First-principles data

monoclinic HgZn2Te3 in Cc, evaluated at temperature T = 300 K
functional: r2SCAN+rVV10
cubic forces at classical thermal displacements percent of harmonic: 23
four phonon percent of heat carrying phonons scattering: 23
tunnelling percent of conductivity: 6

monoclinic Ca3IrO6 in P2_1/c, evaluated at temperature T = 600 K
functional: DFT (r2SCAN)
cubic forces at classical thermal displacements percent of harmonic: 22
four phonon percent of heat carrying phonons scattering: 24
tunnelling percent of conductivity: 39

La2Ti4O11 in C2/c, at 600 K
functional: DFT (r2SCAN)
cubic forces at classical thermal displacements percent of harmonic: 20
four phonon percent of heat carrying phonons scattering: 16
tunnelling percent of conductivity: 52

hexagonal scandium tellurite (Sc2(TeO3)3) in P6_3/m, evaluated at temperature T = 300 K
functional: DFT (r2SCAN)
cubic forces at classical thermal displacements percent of harmonic: 16
four phonon percent of heat carrying phonons scattering: 22
tunnelling percent of conductivity: 18